Simulation summary

crystal	symmetry	system	method	result
orthorhombic indium(III) tungstate	-	+3% biaxial strain in the (001) plane	r2SCAN+D3(BJ)+SOC	energy relative to the unstrained cell 6.440 meV/atom; mean in-plane stress, positive in tension 1.847 GPa
Sc3AuGa3Ge2	P-62m, No. 189	-	LDA	density of states within about 0.2 eV of the Fermi level 0.538 states/eV per atom
Pb2CoTeO6	R-3	+1.2% uniaxial strain along [0001]	PBEsol	net moment 0.30 μB/atom
ordered SnS0.2Se0.6Te0.2	I4mm, No. 107	-1% uniaxial strain along [001]	r2SCAN	volume 28.1 Å³/atom
WPt2Co	Cmcm, No. 63	at 2 GPa	r2SCAN+rVV10	net moment 0.49 μB/atom
TiW2TaC4	P2/m, No. 10	-	BEEF-vdW	density of states within about 0.2 eV of the Fermi level 0.365 states/eV per atom
ordered Ge1.5Si0.5C	Cm, No. 8	at 7.5 GPa	HSE06	density of states within about 0.2 eV of the Fermi level 0.033 states/eV per atom
Cs2Rb2KCuBi2	R-3m, No. 166	-	r2SCAN	mean electron mass 0.17 m_e